{"formula": "β-Ga2O3", "sg": "C2/m", "case": "Mg-on-Ga substitution (Mg_Ga), 6-coordinate Ga site, mean Ga–O bond length 2.00 Å, spin-only moments 2 μB (charge +1) and 1 μB (charge 0), charge 0 in a higher-lying local minimum", "xc": "HSE", "remark": "from an extrapolated curve; such values missed their lab check", "ΔE_rel at q = +1, initial geometry q = 0 [eV]": 1.04, "dimensionless Huang–Rhys coupling constant S for the defect relaxing in charge state +1 from its charge 0 geometry": 28}
{"formula": "amorphous Ga-Zn oxide (Ga:Zn = 2:1)", "case": "Zn atom (bonded to 4 O; 3.34 Å from the defect) at an O vacancy holding one H (charge +1; as H on metal; the missing O was bonded to 3 Ga; nearest metals Ga at 1.9 Å, Ga at 2.4 Å, Ga at 2.6 Å, Ga at 3.0 Å and Zn at 3.3 Å)", "xc": "LAK on r²SCAN geometries", "remark": "such values missed their lab check; a learned potential made the glass; includes a lasting rearrangement of the glass", "⁶⁷Zn C_Q [MHz]": -23.6}
{"formula": "a-In–Ga–Zn–O with cation ratio In:Ga:Zn = 3:1:2", "case": "O atom (neighbours Ga at 1.88 Å (which has 3 O), Zn at 1.96 Å (4 O), In at 2.24 Å (5 O), Zn at 2.31 Å (4 O); 2.24 Å from the defect) at an O vacancy (charge 0; the missing O was bonded to 2 In, 1 Ga and 1 Zn; nearest metals Ga at 1.5 Å, In at 1.9 Å, Zn at 2.0 Å, In at 2.6 Å and Ga at 3.0 Å), 1 eV line broadening, absolute energy scale set by the measured peak of ZnO", "xc": "r²SCAN with a full core hole", "remark": "not checked against measurements; a learned potential made the glass", "maximum cross-section σ_max of the 1st of 3 O K-edge absorption peaks [Mb]": 1.02, "σ_abs at O K-edge peak 2 of 3 [Mb]": 1.02, "oxygen K-edge X-ray absorption cross section at peak 3 of 3 [Mb]": 0.46}
{"formula": "amorphous In-Ga oxide (In:Ga = 3:1)", "case": "In atom (bonded to 4 O; to 5 O without the defect; 3.65 Å from the defect) at an O vacancy holding one H (charge +1; as H on metal; the missing O was bonded to 3 In and 1 Ga; nearest metals Ga at 1.7 Å, In at 2.2 Å, In at 2.5 Å, Ga at 3.3 Å and In at 3.4 Å)", "xc": "r²SCAN", "remark": "such values missed their lab check, which had only other elements; a learned potential made the glass", "¹¹⁵In quadrupole coupling C_Q (eQV_zz/h) [MHz]": -296, "ηQ": 0.89}
{"formula": "CoCp2 adsorbed on bare Cu(111)", "case": "adsorbed as the whole molecule, 1.14 per square nanometre", "xc": "r²SCAN+rVV10", "surface deformation energy [eV]": 0.01, "deformation energy of the adsorbate [eV]": 0.08, "adsorbate-surface interaction energy relative to the deformed fragments [eV]": -1.19, "nonlocal vdW term of the adsorption energy [eV]": -0.54}
{"formula": "clean TiN (100) facet", "case": "reaction [C6H5S]* + Ru(EtCp)2 → EtCp* + [C6H5S]Ru(EtCp) (Ru(EtCp)2 = bis(ethylcyclopentadienyl)ruthenium) at a full inhibitor layer of benzenethiol (bound by PhSH → C6H5S* + ½ H2; 2.8 per nm²), less one molecule per cell,, at a gas pressure of 10 Pa, in a 1.78 nm² simulation cell", "xc": "transition-state theory on optB88-vdW//r²SCAN+rVV10", "remark": "not checked against measurements; a lower path may exist; from a constrained structure, not a true saddle; its electronic state is in doubt; with estimated vibrations", "log10 of the site-normalized net reaction rate in s⁻¹ at 150 °C, with competing channels neglected": -30.2, "log10 of the site-normalized net reaction rate in s⁻¹ at 250 °C, with competing channels neglected": -23.8, "log10 of the site-normalized net reaction rate in s⁻¹ at 350 °C, with competing channels neglected": -19.5}
{"formula": "electron-impact dissociative attachment of SnFI2 gas forming SnI2 and F⁻", "xc": "PBE0-D3(BJ)//ωB97X-D3(BJ)", "remark": "not checked against measurements", "thermochemical threshold at 0 K [eV]": -0.12}
{"formula": "surface-fluorinated α-Al2O3(0001), 15.3 F nm⁻²", "case": "ligand transfer F* + AlCl(CH3)2 → Cl* + AlF(CH3)2, which hands Cl to a top Al atom (originally bonded to 3 O and 3 F; already with 2 Cl in place of as many F), 1.37 nm² surface cell", "xc": "transition-state theory on ωB97M-V//r²SCAN+rVV10", "remark": "r2SCAN+rVV10 missed its lab check on barriers; a lower path may exist; a surface atom is also pulled from its site; the products lie above the transition state", "base-10 logarithm of the forward rate per unoccupied site in s⁻¹, from the gas at 1 Torr, 150 °C": -13.7, "base-10 logarithm of the forward rate per unoccupied site in s⁻¹, from the gas at 1 Torr, 250 °C": -11.1, "base-10 logarithm of the forward rate per unoccupied site in s⁻¹, from the gas at 1 Torr, 350 °C": -9.3, "lg(k/s⁻¹) at 150 °C, reactant already adsorbed": -5.9, "lg(k/s⁻¹) at 250 °C, reactant already adsorbed": -2.5, "lg(k/s⁻¹) at 350 °C, reactant already adsorbed": -0.2}
{"formula": "Si(111), with one H on each top Si atom", "case": "etch step (*Si)SiH2F + HF(g) → *SiH + SiH2F2(g) (HF breaking the last Si-Si back bond), 1.15 nm² cell", "xc": "HSE06-D3(BJ)//r²SCAN+rVV10", "remark": "r2SCAN+rVV10 missed its lab check on barriers", "intrinsic activation energy (relative to the adsorbed reactant) [eV]": 1.55, "transition-state energy vs. reactants at infinite separation [eV]": 1.27, "reverse activation barrier relative to the adsorbed products [eV]": 2.46}
{"formula": "(110) face of bare molybdenum", "case": "ordered monolayer of the alkyne C14H26 (R-C≡CH → RCC* + ½ H2, R = dodecyl), molecular coverage 3.58 nm⁻², 1 per periodic cell", "xc": "rev-vdW-DF2", "number of gauche defects in the tails [per cell]": 0, "mean molecule–substrate bond count [per molecule]": 6, "mean C_ads–Mo_surf bond length [Å]": 2.22}
{"formula": "amorphous TiO2", "case": "one Ne atom, at one cell's bottleneck, in a ring of 5 Ti and 5 O atoms, centred 1.79 Å from the nearest atom of the undisturbed glass, closest contact Ne to O 2.18 Å", "xc": "r²SCAN+rVV10", "remark": "a learned potential made the glass", "site-to-site jump distance across the barrier [Å]": 5.8, "net displacement of the most displaced host atom in the barrier-crossing event [Å]": 0.3, "barrier height of that single hop above the higher of its two minima, at coarser numerical settings [eV]": 0.50, "hopping barrier for that one jump from its deeper minimum, using coarser settings [eV]": 1.11}
{"formula": "α-cristobalite SiO2(101) with 4.9 single silanols per nm²", "case": "Hf atom (in C6H18HfN3; bonded to 3 N, and to 2 O of the surface) of the adsorbed product of the step O-Hf(NEtMe)3* + NH3 → O-Hf(NH2)(NEtMe)2* + HNEtMe (earlier: Hf(NEtMe)4 binds at O-H and loses NEtMe as HNEtMe), coverage 0.61 per nm²", "xc": "PBEsol ΔSCF on r²SCAN+rVV10 geometries", "remark": "its lab check passed, but had no case like this; its calibration, in a metal, may not carry over; the product may have lower forms; less sure for a transition metal in a compound", "hafnium 4f7/2 ionisation energy referred to the adsorbate-free surface's vacuum level after calibration against a single measured line [eV]": 20.73}
{"formula": "wurtzite-type Al0.75Sc0.25N with lanthanum substituted on 8.33% of the cation sites", "case": "(0001) growth plane, -3% biaxial strain, disorder represented by a single quasi-random Al32Sc12La4N48 supercell", "xc": "r²SCAN+rVV10", "remark": "not checked against measurements", "a-axis length [Å]": 3.193, "lattice constant c [Å]": 5.241}
{"formula": "self-trapped hole center in the peroxide configuration (q = +2) in amorphous In-Ga-Zn oxide (3:1:1 cation ratio)", "case": "localized within a few Å of an O site at the valence band maximum, originally coordinated by two Zn (1.88, 1.97 Å) and one In (2.09 Å), Fermi level at the CBM, referenced to the pristine film", "xc": "HSE", "remark": "a learned potential made the glass; not checked against measurements, and a related check on crystals missed; one site in one model", "charged-state formation energy (q = +2) [eV]": 3.18}
{"formula": "half-displacement state of (0001)-plane slip along 1/3[1-100] in random hcp Ru0.833Ta0.167", "case": "no solute redistribution", "xc": "r²SCAN", "remark": "not checked against measurements", "generalised stacking-fault energy (GSFE) [mJ/m²]": 645}
{"formula": "the gas-phase dissociative electron attachment e⁻ + PH2Et → PHEt⁻ + H", "xc": "r²SCAN-D4//ωB97X-D3(BJ)", "remark": "not checked against measurements", "thermochemical threshold at 0 K [eV]": 2.44}
{"formula": "unsupported 2-cation-layer (001) slab cleaved from ferroelectric o-HfO2 (Pca21)", "case": "polar axis along c, clean surfaces, labeled by the as-cut polarization", "xc": "r²SCAN+rVV10", "remark": "this method missed its lab check; the film left that phase as it relaxed, and what it became depends on the search", "percentage change from bulk in the separation of cation layers 1 and 2 (labelled from the positively polarised face) [%]": 9.3}
{"formula": "quartz-type GeO2", "case": "oxygen divacancy (V_O–V_O), charge +1, spin 1/2, about C1 symmetry, nucleus: O with 2 Ge at 1.73 to 1.76 Å, 3.88 Å from the atom with the most spin", "xc": "r²SCAN on HSE06 geometries", "remark": "this charge is never the stable one", "¹⁷O quadrupolar coupling constant CQ [MHz]": -7.24, "atomic spin population (Voronoi partitioning) [electrons]": 0.046}
{"formula": "the gas-phase reaction In(allyl)3 → In(allyl)2 + allyl", "xc": "a collision-limit estimate on PBE0-D3(BJ)", "remark": "not checked against measurements", "upper-bound log10 k(p→∞) at 200 °C, with k in s⁻¹": 0.7, "upper-bound log10 k(p→∞) at 300 °C, with k in s⁻¹": 4.0, "upper-bound log10 k(p→∞) at 400 °C, with k in s⁻¹": 6.4}
{"formula": "Σ59 (3 3 10)[1-10] symmetric tilt grain boundary in bcc W", "xc": "RPBE", "remark": "the same calculation in r2SCAN missed its lab check", "grain boundary energy per unit area [J/m²]": 2.473}
{"formula": "Ga-Zn-O in the amorphous phase (Ga:Zn at. ratio 1:1)", "case": "Ga atom (with a share of the trapped electrons; neighbours O at 1.87, 1.94 and 2.11 Å; nearest metal Zn at 2.39 Å; 1.45 Å from the defect) at an O vacancy (charge 0; the missing O was bonded to 1 Ga and 2 Zn; nearest metals Ga at 1.4 Å, Zn at 1.6 Å, Zn at 2.2 Å, Ga at 3.1 Å and Ga at 3.5 Å)", "xc": "HSE06 ΔSCF on r²SCAN geometries", "remark": "not checked against measurements; a learned potential made the glass", "EB(Ga 2p) − ⟨EB(Ga 2p, defect-free film)⟩ [eV]": -0.36}
{"formula": "a-C:H network whose H atomic fraction is 36% (represented by C96H54)", "case": "reaction C=C + H2O → C(OH)-CH of one molecule with one C=C bond, at one 1.34 Å bond picked for a low transition state, with the attacked C bonded to 3 C, and the double bond's other C to 1 H and 2 C at angles of 116° and 128° to the bond", "xc": "transition-state theory on r²SCAN+rVV10", "remark": "not checked against measurements; the glass is a bond-switching model; may be several orders of magnitude too high; no tunnelling or back reaction", "log10(k/s⁻¹) at 25 °C, with the molecule already next to the bond": -15.4, "base-10 logarithm of the per-bond reaction rate in s⁻¹ under equilibrium with the gas phase (p = 1 bar, T = 25 °C)": -17.0}
{"formula": "Ru at the coincidence interface of Cu(111) with N-terminated WC-type TaN(0001)", "case": "one solute atom per 0.66 nm², matched at 4:3 surface cells, rotated by 30°, TaN strained by -0.6% and -0.6%", "xc": "RPBE", "remark": "the same calculation in r2SCAN missed its lab check; an idealized interface, with no sites tried inside the TaN; the fracture surfaces are metastable", "Rice-Wang strengthening energy per solute atom (positive = strengthening, negative = embrittling), solute remaining on the Cu surface [eV]": 0.40}
{"formula": "the reaction CHCHCHC* → CCHCHC* + H* on Ir(111)", "xc": "r²SCAN+rVV10//rev-vdW-DF2", "remark": "the same calculation in rev-vdW-DF2 missed its lab check", "forward barrier Ea,fwd, referenced to the adsorbed reactant [eV]": 0.27}